First-principles data

When trigonal ordered Sn0.5Si0.375Ge0.125 [P3m1] ((0001) biaxial strain, ε_∥ = +1.5%, ε_⊥ = 0) is calculated with GFN1-xTB (tight binding), the strain energy per atom is 5.798 meV per atom and the mean biaxial stress (tension positive) is 2.179 GPa.
We ran r2SCAN on orthorhombic Mo2Co3Si4 [Imm2] (biaxially strained by +2.4% in the (001) plane) (remark: doubtful) and found that its strain energy per atom is 16.28 meV per atom.
We ran PET-OMat-S (machine-learned potential) on tetragonal NpCuPO [P4/nmm] (+0.8% axial strain in the [001] direction) and found that its strain energy per atom is 0.311 meV per atom and its σ (uniaxial, tension positive) is 0.901 GPa.
We ran GFN1-xTB (tight binding) on rocksalt lead monotelluride (sheared by +1.2% between the [110] and [001] axes) and found that its strain energy per atom is 0.213 meV per atom and its stress in shear is 0.172 GPa.